Simulation summary

Formula  Case  Method  Remark  Energy of mixing from Pb4SSe2Te and Ge4SSe2Te as such sheets [meV/atom]
Pb2Ge2SSe2Te  sheet  DFT-PBE  doubtful: the cell and its end members may not have kept one structure  53.44
Pb3GeSSe2Te  isolated sheet  DFT-PBEsol  -  -10.18